Calculated properties

Compound & Symmetry & Case & Theory & Result \\
\hline
Ca8As5S & I-4 & - & r²SCAN+SOC & electronic density of states near the Fermi level (within about 0.4 eV) 0.460 states/eV per atom \\
Sr3MnFeO7 & I4mm & F-on-O substitution (next to 1 Fe and 1 Mn), 1 out of 28 & r2SCAN meta-GGA & electronic density of states near the Fermi level (within about 0.4 eV) 0.112 states/eV per atom; largest atomic spin magnetic moment 3.612 μ_B \\
AuCu3 & I4/mmm & Li-on-Cu substitution (site 1 of 2), 1 out of 24 & GGA-PBEsol & electronic density of states near the Fermi level (within about 0.4 eV) 0.297 states/eV per atom \\
ordered Sc1.5Al0.5N & P63/mmc & B-on-N substitution, 1 out of 16 & r²SCAN+rVV10 & electronic density of states near the Fermi level (within about 0.4 eV) 0.351 states/eV per atom \\